Computed values

At the r2SCAN meta-GGA level, CoNi (#12) shows a Co 3d orbital occupancy per atom of 7.7, a normalized first moment of the occupied Co 3d projected density of states about EF of -3.04 eV, a Ni 3d orbital occupancy per atom of 8.8 and a normalized first moment of the occupied Ni 3d projected density of states about EF of -2.44 eV.
According to r²SCAN+rVV10, NiCrTe4 (#10) has a Fermi-level DOS projected onto Ni 3d orbitals (per eV per Ni atom) of 0.23, a Fermi-level DOS projected onto Cr 3d orbitals (per eV per Cr atom) of 0.15, a Fermi-level DOS projected onto Te 5s orbitals (per eV per Te atom) of 0.009 and a Fermi-level DOS projected onto Te 5p orbitals (per eV per Te atom) of 0.38.